formula, space group, method, result
X2 phase YSO, -, r²SCAN + spin-orbit coupling, valence spin splitting 0.00 meV; valence spin splitting coefficient α 0.00 eV Å; conduction spin splitting 0.00 meV; conduction spin splitting coefficient α 0.00 eV Å
MgPt2Cu, I4/mmm, r2SCAN, states at the Fermi level 0.34 per eV per atom
Ti3TaN, Pm-3m, r2SCAN, reflectance (450 nm) 52 %; reflectance (550 nm) 54 %; reflectance (633 nm) 56 %; reflectance (650 nm) 57 %
VWIr3, P-1, r2SCAN, colour CIELAB (L*) 83; colour CIELAB (a*) 0.00; colour CIELAB (b*) 1; colour CIELAB (C*) 1